Computed values

| Compound | Case | Method | Bader charge of the reacting W atom at the transition state [e] | Bader charge of the reacting C atom at the transition state [e] | Bader charge of the reacting H atom at the transition state [e] |
|---|---|---|---|---|---|
| clean (110) surface of tungsten | reaction HfCp(NMe2)3 → C11H22HfN3* + H* (by C-H scission; HfCp(NMe2)3 = (cyclopentadienyl)tris(dimethylamido)hafnium) at a full inhibitor layer of isopropanol (bound by iPrOH → C3H7O* + ½ H2; 4.0 per nm²), 1.48 nm² cell | r²SCAN+rVV10 | 0.34 | -0.48 | -0.31 |